Calculations on YAsO₄ (space group I4₁/amd) with HSE06 hybrid DFT yield a calculated band gap of 0.00 eV.

Calculations on Pb₄SSe₂Te (space group F222) with HSE06 hybrid DFT yield a calculated band gap of 0.53 eV.

Calculations on PbCd₂STe₂ (space group Imm2) with HSE06 hybrid DFT yield a calculated band gap of 1.65 eV.

With TM, we obtain for PtRuNiSi3 (space group Pm) a calculated band gap of 0.00 eV.

With HSE06 hybrid DFT, we obtain for Au₃Cu₂ (space group P-3m1) ([11-20] axis strained uniaxially by +3.6%) a calculated band gap of 0.00 eV.

With r2SCAN meta-GGA, we obtain for Zn₂Sb₂O₇ (space group C2/m) (under uniaxial strain of +2.4% in the [001] direction, other dimensions fixed) a calculated band gap of 2.05 eV.

Calculations on MnRh₂WO₈ (space group Cmmm) (-3.6% (100) biaxial strain) with DFT-LDA yield a calculated band gap of 0.00 eV.

With GW (G₀W₀@PBEsol), we obtain for GaBrF (space group P-1) a calculated band gap of 4.45 eV.

Calculations on Y₃RhPd₂Ga₃ (space group P-62m) (lattice parameters set to Sc₃RhPd₂Ga₃ values) with HISS+SOC yield a calculated band gap of 0.00 eV.

Calculations on Re₂SiGe (space group P2₁) with HISS yield a calculated band gap of 0.00 eV.

Calculations on HfPdMn (space group I4mm) with BEEF-vdW (remark: not the ground state) yield a calculated band gap of 0.00 eV.

With DFT-LDA, we obtain for CoCr₂Se₄ (space group C2/m) (+1.5% (001) biaxial strain) (remark: doubtful) a calculated band gap of 0.00 eV.

Calculations on V₂Ni₇ (space group C2/m) with BLYP yield a calculated band gap of 0.00 eV.

With SCAN+rVV10, we obtain for Ca₄SnGeSe₆ (space group C2/m) a calculated band gap of 1.41 eV.

Calculations on Sc₃CoPt₂ (space group P4/mmm) with DFT-LDA yield a calculated band gap of 0.00 eV.

Calculations on NiPt₃Te₄ (space group Fmmm) (+2% (001) biaxial strain) with DFT (PBEsol) yield a calculated band gap of 0.00 eV.

With r2SCAN+rVV10, we obtain for HfPtS4 (space group P1) (at 6 GPa) a calculated band gap of 0.62 eV.

Calculations on Ti₃MoSi₄ (space group Pmmm) with r2SCAN meta-GGA yield a calculated band gap of 0.00 eV.

With revTPSS, we obtain for WMoO5 (space group Pmma) a calculated band gap of 0.00 eV.

Calculations on CsNpAgS₃ (space group Cmcm) with HSE06 hybrid DFT (remark: doubtful) yield a calculated band gap of 1.94 eV.

Calculations on ZrSnPt₂Se₈ (space group Pm) with HSE06 hybrid DFT yield a calculated band gap of 1.21 eV.

Calculations on Sr₂IrPt₃In₄ (space group P-4m2) (lattice parameters set to Sr₂IrPt₃Al₄ values) with vdW-DF-C09 yield a calculated band gap of 0.00 eV.

Calculations on Ga₂Al₃NP₄ (space group R3m) with HSE06 hybrid DFT yield a calculated band gap of 1.12 eV.

Calculations on Co₃Pt₂Ni (space group P3m1) with HSE06 hybrid DFT yield a calculated band gap of 0.00 eV.

Calculations on Ge₃S₅Se (space group R3) with r2SCAN+rVV10 yield a calculated band gap of 0.73 eV.

Calculations on Rb2K2Ag2AsP (space group P1) with DFT (PBEsol) yield a calculated band gap of 1.14 eV.

With DFT (PBEsol), we obtain for Ta₈Co₂AlGa (space group P422) a calculated band gap of 0.00 eV.

With EV93, we obtain for V₃Fe₂ (space group P4/mmm) a calculated band gap of 0.00 eV.

With HSE06 hybrid DFT, we obtain for Sc₈AsP₅Te₂ (space group Immm) a calculated band gap of 0.00 eV.

With DD-r2SCANH, we obtain for C7H5Br2NO2 (space group P-1) a calculated band gap of 5.01 eV.

With optPBE-vdW, we obtain for V3MnGa2C2 (space group P3m1) a calculated band gap of 0.00 eV.

With DFT (PBEsol), we obtain for Cr3Au (space group Cmmm) (remark: not the ground state; doubtful) a calculated band gap of 0.00 eV.